Simulation summary

Ra(110)/InAs(110)
functional: r²SCAN+rVV10 with HSE06 band edges
remark: this method failed a lab check: a barrier's change between two metals on one substrate
electron barrier: -0.36 eV
hole barrier: 0.65 eV

crystalline Nb3MoN4/a-ZrO2 interface
functional: r²SCAN with HSE06 band edges
remark: a learned potential made the glass; doubtful
hole barrier: 4.203 eV

Tb(0001)/hexagonal ZnS(10-10) [4H polytype] junction
functional: r²SCAN+rVV10
shortest distance across: 2.68 Å
interface dipole: -0.55 eV

Si3Ge(112) [diamond structure (110)]/Bi2Al4O9(010) junction
functional: r²SCAN+rVV10
work of separation: 1.34 J/m²
shortest distance across: 1.65 Å
interface dipole: 1.87 eV

YCu2/GaN(0001) interface
functional: r2SCAN
interface energy: 0.06 J/m²

TaSe3(001)/InP(110) junction
functional: r²SCAN+rVV10
shortest distance across: 2.33 Å
interface dipole: 1.20 eV

TaGe2/Ge(111) interface
functional: r2SCAN
interface energy: 1.47 J/m²

Cd3In/a-ZrO2 interface
functional: r²SCAN with HSE06 band edges
remark: a learned potential made the glass; doubtful
hole barrier: 3.996 eV

junction between In0.6875Ga0.3125As0.6875Sb0.3125 and GaSb grown on GaSb(110)
functional: HSE06 + SOC
electron barrier from the first layer into the second: 0.768 eV
hole barrier from the first layer into the second: -0.315 eV
calculated first layer's gap: 0.141 eV
calculated second layer's gap: 0.593 eV

VN(100)/WSe2(0001)
functional: r²SCAN+rVV10 with HSE06 band edges
remark: this method failed a lab check: a barrier's change between two metals on one substrate
electron barrier: 0.29 eV
hole barrier: 1.12 eV

MgO(100)/UO2F2(0001) junction
functional: r²SCAN+rVV10
work of separation: 0.31 J/m²
shortest distance across: 2.20 Å
interface dipole: -1.13 eV

Cu(100)/1L SnS2 junction
functional: r²SCAN+rVV10
remark: the sheet didn't stay whole
unrelaxed work of separation: 4.199 J/m²
spacing: 1.681 Å
work function of the contact: 4.624 eV
change of vacuum level on adding the sheet: 1.188 eV